{"formula": "tetragonal YScAu2Cd2", "sg": "P4/mmm, #123", "case": "+3% biaxial strain in the (110) plane", "xc": "PBEsol", "density of states within about 0.2 eV of the Fermi level [states/eV per atom]": 0.503, "energy relative to the unstrained cell [meV/atom]": 19.18, "mean in-plane stress, positive in tension [GPa]": 4.771}
{"formula": "trigonal BaLaPd2P2", "sg": "P-3m1, #164", "case": "-2.4% biaxial strain in the (0001) plane", "xc": "r2SCAN", "volume [Å³/atom]": 22.1}
{"formula": "tetragonal NpRh2Ge2", "sg": "I4/mmm, #139", "xc": "HSE06", "net moment [μB/atom]": 0.86}
{"formula": "rhombohedral Mg7S2Se2Te3", "sg": "R3m, #160", "xc": "PET-OMat-S+D3(BJ) (machine-learned potential)", "remark": "without LO-TO splitting", "top optical phonon [cm-1]": 376}